First-principles data

GGA-PBEsol run on rhombohedral PdPtF6 (#148) finished: enthalpy of formation = -1.20 eV atom⁻¹
rVV10 run on rhombohedral CaZnAsI (#166) finished: enthalpy of formation = -1.13 eV atom⁻¹
HSE06 run on tetragonal TaPt6Al (#123) finished: enthalpy of formation = -0.89 eV atom⁻¹
WC run on tetragonal ordered InP0.6Sb0.4 (#119) (remark: doubtful: it includes the strain energy of another functional's geometry) finished: enthalpy of formation = -0.11 eV atom⁻¹
HSE06 run on monoclinic CaAs3 (#12) finished: enthalpy of formation = -0.64 eV atom⁻¹
r²SCAN+D3(BJ) run on tetragonal ScZrAuZn (#99) finished: enthalpy of formation = -0.53 eV atom⁻¹
PBEsol+SOC run on tetragonal Cs2MgH4 (#139) finished: enthalpy of formation = -0.29 eV atom⁻¹
MACE-MPA-0 (machine-learned potential) run on tetragonal Ag2MnSnS4 (#121) finished: enthalpy of formation = -0.16 eV atom⁻¹